{"compound": "Ca2ScTaO6", "space_group": "P4/mmm", "method": "MACE-MPA-0 (machine-learned potential)", "average volume per atom [Å³ per atom]": 13}